KCuCl2, (11-20) surface slab, approximately 10 Å thick, indexed in the unit cell of the ordered structure; r2SCAN meta-GGA; CBM depth below vacuum: 1.93 eV
ZrGeO4 (I41/a), (101) surface, 4.4 Å film; r2SCAN meta-GGA; CBM depth below vacuum: 3.50 eV
RbMgSb (P4/nmm), (1 0 0) surface plane, film thickness 7.3 Å; r2SCAN meta-GGA; CBM depth below vacuum: 2.56 eV
Ba5Bi2O2 (C2/m), (001) surface, 15.5 Å film; r2SCAN+D3(BJ)-ATM; CBM depth below vacuum: 1.63 eV
KTcO3 (P21/m), (001) surface, 6.5 Å film; r2SCAN meta-GGA; CBM depth below vacuum: 2.43 eV
GaSiO3 (P-31m), (11-20) surface plane, film thickness 4.7 Å; DFT (PBEsol) (remark: doubtful: the cells may differ in a second way, such as a distortion that only some of them made, so their differences needn't come from the stated change); CBM depth below vacuum: 3.89 eV
chalcopyrite silver indium selenide (I-42d), (1 1 0) surface plane, film thickness 4.3 Å; DFT-LDA; CBM depth below vacuum: 4.23 eV
Ca2AlBiO6 (P21/c), (010) surface, 11.1 Å film; HSEsol; CBM depth below vacuum: 4.92 eV
VNbO4 (Cmm2), (1 0 0) surface plane, film thickness 6.6 Å; HSE06 hybrid DFT (remark: doubtful); CBM depth below vacuum: 4.61 eV
BiIn2GaS6 (P21/m), (010) surface, 7.6 Å film; DFT (PBEsol); CBM depth below vacuum: 4.33 eV
CsAuSe3 (C2/c), (001) surface, 14.1 Å film; TASK; CBM depth below vacuum: 2.81 eV
ramsdellite titanium dioxide (Pnma), (1 0 0) surface plane, film thickness 4.7 Å; r2SCAN meta-GGA; CBM depth below vacuum: 4.69 eV [measured: TiO2 (rutile, P42/mnm): electron affinity = 3.9 eV (approximate)]
LaO2 (Immm), (0 1 0) surface plane, film thickness 13.2 Å; DFT (PBEsol); CBM depth below vacuum: 1.73 eV
SrMg2As2 (P-3m1), (11-20) surface plane, film thickness 8.8 Å; HISS; CBM depth below vacuum: 2.67 eV
CoI3 (R-3), isolated sheet, 2L; rVV10; CBM depth below vacuum: 4.82 eV
AcZnAsO (P4/nmm), (1 0 1) surface plane, film thickness 7.6 Å; DFT (PBEsol); CBM depth below vacuum: 3.20 eV